Simulation summary

α-cristobalite SiO2(101) with 4.9 single silanols per nm², etch step (*NH)(*O)2SiF + HF(g) + NH3(g) → (*NH)(*O)SiF2 + *OH + NH3(g) (HF breaking the Si-O back bond, with NH3 as the proton's relay; NH in place of one of the site's O neighbours), 1.63 nm² cell / transition-state theory on RPBE//r2SCAN+rVV10 (remark: r2SCAN+rVV10 missed its lab check on barriers; a barrierless path may exist; a lower adsorbed state, with the proton already passed, may exist; the products lie above the transition state; the saddle may be that of another motion) / log10 k (k in s⁻¹, reaction from the adsorbed state, 25 °C): -9.4 / log10 k (k in s⁻¹, reaction from the adsorbed state, 250 °C): 0.0 / log10 k (k in s⁻¹, reaction from the adsorbed state, 600 °C): 5.0
amorphous In-Ga-Zn oxide (In:Ga:Zn = 2:1:1), Ga atom (bonded to 4 O; 3.91 Å from the defect) at an O vacancy holding two H (charge +2; as one H on metal and a hydroxyl; the missing O was bonded to 4 In; nearest metals In at 2.0 Å, In at 2.3 Å, In at 2.4 Å, In at 2.7 Å and In at 3.6 Å) / HSE06 on r2SCAN geometries (remark: such values missed their lab check; a learned potential made the glass) / ⁷¹Ga quadrupolar coupling constant C_Q: 21.9 MHz